First-principles data

Crystal, Space group, System, Method, Remark, Work function [eV]
InAl5, "C2/m, no. 12", "(010) surface, 4.5 Å film", DFT-LDA, -, 4.39
hafnium(IV) telluride (HfTe2), "P-3m1, no. 164", "freestanding sheet, 3 layers", r2SCAN meta-GGA, -, 4.83
W2MoSi6, "Fmmm, no. 69", "(100) surface, 9.1 Å film", r2SCAN meta-GGA, -, 4.30
BeSiCTe, R3m, "sheet, 3 layers", r2SCAN+D3(BJ), doubtful, 4.90
TaNb3N4, "P-6m2, no. 187", "(11-20) surface, 5.9 Å film", r2SCAN meta-GGA, -, 3.86
AgAs2, Pnnm, "(001) surface, 9.1 Å film", DFT (PBE), -, 4.23
Nb2WVO8, "Cmm2, no. 35", "(010) surface, 6.8 Å film", HSE03, not the ground state; doubtful: this k-mesh is coarse for a metal, 4.87
W2MoGe3Si3, Cm, "(010) surface, 7.0 Å film", DFT (PBE), -, 4.33